Si,Ce-codoped polar orthorhombic Hf₀.₅Zr₀.₅O₂ (Pca2₁) with 3.12% Si and 3.12% Ce on the cation sites, zero external stress, random alloy modelled by one Hf₁₅Zr₁₅SiCeO₆₄ SQS by r²SCAN+rVV10 -> mean qB(Si) 3.27 e, mean qB(Hf) 2.73 e, mean qB(Zr) 2.69 e, mean qB(Ce) 2.41 e, mean qB(O) -1.36 e
Sn(NH₂)Cl···NH₃ precursor complex on the gas-phase protolysis pathway to Sn(NH₂)₂ + HCl, 2S+1 = 1 by ωB97X-D3(BJ) -> molar entropy at 298 K and 1 bar referenced to the isolated reactants -131.2 J/(mol K), sum of Hirshfeld charges on the atoms of the first reactant -0.23 e
Be-doped 3C-SiC (F-43m, 7.6×10²⁰ cm⁻³, 1.56% of Si sites substituted), periodically repeated neutral impurity with 3m point symmetry, at the pure host's r2SCAN lattice constants, SOC not included by LAK on r²SCAN geometries (remark: not checked against measurements; another form is close in energy, and other methods may prefer it) -> depth of EF below the valence-band edge for rigid undoped-host bands with the same hole count 0.099 eV, DOS at the Fermi level in the rigid-band approximation (undoped host, same hole density) 1.1e+22 per eV per cm³
quartz (silica) (P3₂21), defect pair of K in an interstitial position and a Ge dopant on a Si site, charge 0, spin 1/2, about C1 symmetry, nucleus: O with 2 Si at 1.60 to 1.63 Å, 4.32 Å from the atom with the most spin by hybrid DFT (HSE06) (remark: this charge is never the stable one) -> isotropic part of the ¹⁷O hyperfine tensor -5.35 MHz, ¹⁷O dipolar hyperfine coupling T (A∥ = a_iso + 2T) -1.77 MHz, ¹⁷O quadrupolar coupling constant CQ -4.94 MHz, ηQ 0.29, local spin population from Voronoi analysis 0.010 electrons, PAW-sphere s spin population of the atom 0.001 electrons
amorphous InZnO_x (In/Zn = 2/1), O atom (bonded to 4 In; 2.66 Å from the defect) at an O vacancy holding one H (charge +1; as H on metal; the missing O was bonded to 3 In; nearest metals In at 2.1 Å, In at 2.2 Å, In at 2.5 Å, Zn at 3.1 Å and Zn at 3.1 Å) by DFT (r2SCAN) (remark: not checked against measurements; a learned potential made the glass; without the cell's charged background, about 0.2 eV higher per unit of positive charge; with the core hole its sign may differ) -> O 1s XPS binding energy shift (initial-state approximation) referenced to the mean of all O sites in the defect-free film 0.18 eV, defect-induced initial-state shift in the O 1s binding energy of the same atom 0.26 eV
Ge₄SeS₃ (P1̄), Li in an interstitial position, atomically ordered alloy by r²SCAN+rVV10 with HSE06 band edges (remark: a lower state may be missing) -> maximum stable charge state 1 e, minimum stable charge state 0.00 e
amorphous InGaO_x (In/Ga = 1/1), In atom (neighbours O at 2.07, 2.12, 2.16, 2.33 and 2.40 Å; H at 1.81 Å; nearest metal Ga at 3.01 Å; 1.81 Å from the defect) at an O vacancy holding one H (charge -1; as H on metal; the missing O was bonded to 2 In and 1 Ga; nearest metals Ga at 1.5 Å, In at 1.8 Å, In at 2.3 Å, Ga at 3.0 Å and Ga at 3.3 Å) by HSE06 ΔSCF on r²SCAN geometries (remark: not checked against measurements; a learned potential made the glass; it may ionize in a larger cell; metals trap two of the electrons, and in HSE06 such forms are almost never as stable as charge +1; without the cell's charged background, about 0.2 eV higher per unit of positive charge) -> ΔBE(In 3d) relative to the In mean in the defect-free film -0.67 eV
CaF2 (Fm-3m), O on F's site next to a vacancy of F, charge +1, C2v symmetry, local vibrational mode: the only one by HSE06 at r²SCAN's lattice (remark: may lie within the host's longitudinal optical band) -> harm. freq. 456 cm⁻¹
β-phase ZrF₄(100), ligand transfer F* + GaCl3 → Cl* + GaFCl2, which hands Cl to a top Zr atom (originally bonded to 6 F), simulation cell with a 1.54 nm² cross-section parallel to the surface by transition-state theory on r²SCAN+rVV10 (remark: this method missed its lab check on barriers; a higher saddle may lie on the way; the products lie above the transition state) -> log10 of the rate constant (s⁻¹) from the adsorbed state at 150 °C 6.7, log10 of the rate constant (s⁻¹) from the adsorbed state at 250 °C 7.7, log10 of the rate constant (s⁻¹) from the adsorbed state at 350 °C 8.4
gaseous PEt3, name: triethylphosphine by binary-encounter-Bethe (BEB) theory on Hartree-Fock orbitals with an ωB97M-V threshold (remark: this method missed its lab check) -> peak value of the total electron ionisation cross-section Q_ion 20.2 Å²
H/Si(110) (H-capped everywhere but the reacting site), band of the umbrella of GeH3 bonded to Si (2 modes per cell) at the reacting site after the step Ge2H6(g) → GeH3* + GeH3* (at two top atoms that face each other across a trough (bare Si and bare Si)), cell covering 1.3 square nanometres by r²SCAN+rVV10 (remark: not checked against measurements; the product may have lower forms) -> IR intensity per cell with the field normal to the surface 140 km/mol
HfZrO₄ (HZO) (Pc), defect pair of a Si dopant on a Hf site and a N dopant on an O site, polar orthorhombic phase, alternating Hf/Zr (001) layers, charge state +3, O site coordinated by 2 Hf (2.04–2.13 Å) and 1 Zr (2.17 Å) by DFT (r2SCAN) (remark: such values missed their lab check) -> O 1s initial-state CLS (binding-energy scale, perfect-crystal reference) of one atom at a distance of 1.9 Å from the defect centre 2.11 eV, O 1s initial-state CLS (binding-energy scale, perfect-crystal reference) of one atom at a distance of 2.0 Å from the defect centre 2.04 eV, O 1s initial-state CLS (binding-energy scale, perfect-crystal reference) of one atom at a distance of 2.2 Å from the defect centre 0.73 eV, O 1s initial-state CLS (binding-energy scale, perfect-crystal reference) of one atom at a distance of 2.4 Å from the defect centre 0.77 eV, O 1s initial-state CLS (binding-energy scale, perfect-crystal reference) of one atom at a distance of 2.5 Å from the defect centre 0.82 eV, O 1s initial-state CLS (binding-energy scale, perfect-crystal reference) of one atom at a distance of 2.8 Å from the defect centre 0.78 eV
bare Al(111), band of the antisymmetric Al-O stretch of O bonded to three Al (mixed with the Al-O stretch of O bonded to Al and Mo; the higher in wavenumber of 2 such; one mode per cell) at the reacting site after the step MoO2Cl2 → MoOCl2* + O*, 1.1 nm² cell by rev-vdW-DF2 (remark: not checked against measurements; the product may have lower forms) -> IR intensity per cell with the field normal to the surface 0.8 km/mol
interstitial H near the interfaces of HfO₂ over SiO₂ on Si(110), 0.6 Å into the Si from interface 1, the upper (110) face of Si against SiO2, bonded to 1 Si at charge +1, bonded to 1 Si at charge -1, Fermi level at the VBM of Si, against H2 molecules by DFT (r2SCAN) (remark: one site in one model; its depth differs with its charge; not checked against measurements) -> formation energy, charge state -1 1.84 eV
cleavage of the Si–O bond by aqueous HF₂⁻ in the SiF₃-OSiH₃ cluster model of SiO₂, 3 additional explicit water molecules, 1 M etchant, associative mechanism by ωB97M-V/C-PCM//B3LYP-D4 (remark: this method missed its lab check) -> overall free-energy barrier ΔG‡ (25 °C, largest climb from the reactants or any earlier minimum) 25.2 kJ/mol, log10 of the Eyring rate constant per bond (s⁻¹) at 25 °C and 1 M etchant 8.4
tetragonal SrTiO3 (I4/mcm), Rh on Ti's site, net spin 3 μB at charge +2 and 2 μB at charge +1 by hybrid DFT (HSE06) (remark: depends on the cell's size; may include a distortion of the host itself; such energies were too low in their lab check) -> vertical emission energy for radiative electron capture at charge state +2 2.02 eV, vertical hole photoionization energy of the defect in charge state +2 1.34 eV